EuNi9Ge4 (I4/mcm): calculated and measured properties

### Lattice constant a
| source | value | notes |
|---|---|---|
| experiment | 7.957 Å | CeNi8.5Si4.5 type |
| PBE+U | 7.972 Å | calculated |

### Lattice constant c
| source | value | notes |
|---|---|---|
| experiment | 11.793 Å | CeNi8.5Si4.5 type |
| PBE+U | 11.81 Å | calculated |